DFT results

V5Pt (space group Cmmm), at the lattice parameters of Ta5Pt | rev-vdW-DF2 | average DOS within approximately ±0.2 eV of the Fermi level 1.379 states/eV per atom | largest on-site spin moment 0.000 Bohr magnetons
YScTe (space group P4/nmm) | SOGGA (remark: doubtful: the average over energy may be far from the value at the Fermi level itself, and can even change the other way) | average DOS within approximately ±0.2 eV of the Fermi level 0.896 states/eV per atom
PbInN (space group P4/nmm) | r2SCAN+rVV10 | average DOS within approximately ±0.2 eV of the Fermi level 0.309 states/eV per atom
Cd2AgZn (space group P4mm), at the lattice parameters of Au2AgZn | DFT (r2SCAN) | average DOS within approximately ±0.2 eV of the Fermi level 0.215 states/eV per atom | Drude ħω_p (rms average over x, y and z) 8.587 eV | ω_p (basal plane) 8.578 eV | Drude ħω_p (c-axis component) 8.605 eV | direction-averaged resistivity scaling figure of merit (ρ_0λ) 10.69 10⁻¹⁶ Ω m² | ρ_0λ within the basal plane 10.68 10⁻¹⁶ Ω m²
ScCuMnGe2 (space group I-4m2), at the lattice parameters of YCuMnGe2 | PBEsol+SOC | average DOS within approximately ±0.2 eV of the Fermi level 0.596 states/eV per atom | largest on-site spin moment 2.895 Bohr magnetons | largest absolute orbital contribution to an atom's magnetic moment 0.013 Bohr magnetons
TaPd2Ni (space group P4/mmm), -3.6% biaxial strain in the (001) plane | r2SCAN+rVV10 | average DOS within approximately ±0.2 eV of the Fermi level 1.270 states/eV per atom | avg. Fermi velocity v_F 1.963 10⁵ m/s | spin polarization ratio near the Fermi energy 43.15 % | largest on-site spin moment 0.259 Bohr magnetons | total energy per atom referenced to zero strain 43.41 meV/atom | mean in-plane stress (negative in compression) -14.24 GPa
Hf2V3Cu (space group R-3m) | WC | average DOS within approximately ±0.2 eV of the Fermi level 1.109 states/eV per atom
Ag5Sn (space group C2), ε_biax = -1% in the (100) plane | DFT (LDA) | average DOS within approximately ±0.2 eV of the Fermi level 0.280 states/eV per atom | total energy per atom referenced to zero strain 1.505 meV/atom | mean in-plane stress (negative in compression) -1.468 GPa
Ca2HgCuP2 (space group P-6m2) | r2SCAN+SOC | average DOS within approximately ±0.2 eV of the Fermi level 0.389 states/eV per atom
ordered Sn0.25Ge0.75 (space group P3m1), uniaxial [11-20] strain of -2% | DFT-PBEsol | average DOS within approximately ±0.2 eV of the Fermi level 0.100 states/eV per atom | total energy per atom referenced to zero strain 3.092 meV/atom | uniaxial stress (tension positive) -1.886 GPa
Mo4W5 (space group P-3m1), +3% shear, axes [1-100] and [0001] | HISS+SOC | average DOS within approximately ±0.2 eV of the Fermi level 0.283 states/eV per atom | total energy per atom referenced to zero strain 7.901 meV/atom | shear stress τ 5.564 GPa
Y2VAu3 (space group R-3m) | hybrid DFT (HSE06) | average DOS within approximately ±0.2 eV of the Fermi level 0.452 states/eV per atom | spin polarization ratio near the Fermi energy -35.19 % | largest on-site spin moment 2.983 Bohr magnetons
BaSrCu (space group I4mm) | WC | average DOS within approximately ±0.2 eV of the Fermi level 1.099 states/eV per atom | avg. Fermi velocity v_F 3.337 10⁵ m/s
CsCl-type PdAl, ε_biax = -1.2% in the (001) plane | DFT (r2SCAN) | average DOS within approximately ±0.2 eV of the Fermi level 0.299 states/eV per atom | avg. Fermi velocity v_F 10.98 10⁵ m/s
ZrFe4Au (space group F-43m), ε_biax = -0.5% in the (001) plane | r2SCAN+rVV10 | average DOS within approximately ±0.2 eV of the Fermi level 0.441 states/eV per atom | spin polarization ratio near the Fermi energy -19.81 % | largest on-site spin moment 2.644 Bohr magnetons
YTaSb (space group P4/nmm), at the lattice parameters of YHfSb | r2SCAN+SOC | average DOS within approximately ±0.2 eV of the Fermi level 0.633 states/eV per atom